rev-vdW-DF2 gives O₂_ad → 2 O_ad on Rh(111) with a preadsorbed O layer of 9.9 atoms nm⁻² (1.01 nm² surface supercell) (remark: not checked against measurements; the layer rearranges into a higher form than its reference, and a lower one may exist; the search may have missed a lower arrangement of the layer) a reaction energy for separately adsorbed reactants and products of -1.65 eV. HSE06 predicts that an O vacancy near the interface of amorphous ZrO2 on amorphous Al2O3 (5.2 Å into the amorphous Al2O3 from interface 1, at a site bonded to 3 Al, Fermi level at the VBM of amorphous ZrO2, against O2 molecules) (remark: one site in one model; not checked against measurements) has a formation energy for a defect charge of +1 of 4.26 eV and a formation energy for a defect charge of 0 of 6.63 eV.